Compound & Symmetry & System & Functional & Remark & Result \\
\hline
RhPd4Ni4 & I4/mmm, tetragonal & (110) surface, t_film = 11.2 Å & r²SCAN+rVV10 & doubtful & spin polarisation near the Fermi level -64.52 % \\
ordered BaTa0.5Nb0.5O3 & Fm-3m, cubic & Fe_Ta center, 1 in every 4 substituted & GGA-PBEsol & - & spin polarisation near the Fermi level -15.91 %; largest spin moment on one atom 3.334 μB \\
Cr & Im-3m, cubic & Pd_Cr center, 1 in every 32 substituted & r²SCAN & doubtful & spin polarisation near the Fermi level 38.84 %; net spin moment of the cell 4.687 μB; largest spin moment on one atom 2.754 μB \\
Mo4Ni3 & Cmmm, orthorhombic & Fe_Mo center (15-fold site), 1 in every 16 substituted & GGA-PBEsol & - & spin polarisation near the Fermi level -5.05 %; net spin moment of the cell 2.425 μB; largest spin moment on one atom 2.261 μB \\
RhNiCu4 & P4/mmm & (110) surface, 5.4 Å film & r²SCAN & - & spin polarisation near the Fermi level -43.22 %; largest spin moment on one atom 0.907 μB \\
MnFePt2Ni12 & P4/mmm, tetragonal & - & r²SCAN & doubtful: the average over energy may be far from the value at the Fermi level itself, and can even change the other way & spin polarisation near the Fermi level -64.89 % \\
L10 PtMn & - & Ta_Mn center, 1 in every 16 substituted & HSE & - & spin polarisation near the Fermi level -8.15 %; net spin moment of the cell 4.97 μB; largest spin moment on one atom 4.299 μB \\
Li2RuBr6 & P-31m & sheet, 2 layers & r²SCAN+D3(BJ)-ATM & - & spin polarisation near the Fermi level -100 %; largest spin moment on one atom 1.453 μB \\
Fe3GaAl2 & P4/mmm, tetragonal & Co_Fe center (14-fold site), 1 in every 12 substituted & GGA-PBEsol & doubtful: the average over energy may be far from the value at the Fermi level itself, and can even change the other way & spin polarisation near the Fermi level -55.20 % \\
MnFe2Co3 & P4/mmm, tetragonal & (110) surface, t_film = 8.0 Å & HSE & doubtful & spin polarisation near the Fermi level 8.57 % \\
FePd2Zn & - & (110) film, about 8 Å thick, with Ag for the outermost Zn & HSE & doubtful & spin polarisation near the Fermi level -23.33 % \\
TiMo2TaS8 & P-6m2, hexagonal & Re_Mo center, 1 in every 6 substituted & HSE & - & spin polarisation near the Fermi level -25.08 %; largest spin moment on one atom 0.427 μB \\
NbFeNiGa & I-4m2, tetragonal & Fe_Nb (q = 0) center, 32 atoms per supercell & r²SCAN & - & spin polarisation near the Fermi level -9.25 %; largest spin moment on one atom 2.792 μB \\
Fe3PtNi2 & P4/mmm & (110) surface, 3.6 Å film & GGA-PBEsol & doubtful & spin polarisation near the Fermi level -56.60 % \\
Ba3Hf2BiO9 & P-3, trigonal & Eu_Ba center (site 2 of 2), 1 in every 9 substituted & HSE & - & spin polarisation near the Fermi level 97.07 %; net spin moment of the cell 4 μB; largest spin moment on one atom 6.321 μB \\
Rh2Pd & I4/mmm & Ni substituting for Rh, 1 in 18 & r²SCAN+rVV10 & - & spin polarisation near the Fermi level 4.87 %; net spin moment of the cell 11.3 μB; largest spin moment on one atom 1.117 μB \\
FeRh2Al8 & - & slab model of the (001) surface, slab thickness of about 11 Å, indexed in the ordered cell, Al atoms nearest the surface replaced with In & SCAN+rVV10 & doubtful & spin polarisation near the Fermi level 23.43 %; largest spin moment on one atom 1.544 μB \\
InCrO2 & R-3m & (11-20) surface, 9.0 Å film & DFT-LDA & - & spin polarisation near the Fermi level 58.50 %; largest spin moment on one atom 2.973 μB \\
MoMnCo6 & Amm2, orthorhombic & - & r²SCAN & doubtful & spin polarisation near the Fermi level -28.69 %; largest spin moment on one atom 3.384 μB \\
α-Sn & - & Cr_Sn center, 1 in every 32 substituted & BEEF-vdW & doubtful & spin polarisation near the Fermi level 21.61 %; net spin moment of the cell 3.01 μB \\
FeCoNi4 & Pmm2 & (110) surface, 6.0 Å film & HSE & doubtful & spin polarisation near the Fermi level -25.00 % \\
MgRuO4 & - & slab model of the (001) surface, slab thickness of about 10 Å, indexed in the ordered cell, O atoms nearest the surface replaced with Se & r²SCAN & - & spin polarisation near the Fermi level 95.00 %; largest spin moment on one atom 1.571 μB \\
MnCoTe2 & P-4m2, tetragonal & two-dimensional crystal, layer count 1 & rVV10 & doubtful & spin polarisation near the Fermi level -27.16 % \\
FeIr3 & Pm-3m, cubic & Pt_Ir center, x_Pt = 16.7% & OFR2 & - & spin polarisation near the Fermi level 21.59 %; net spin moment of the cell 6.965 μB \\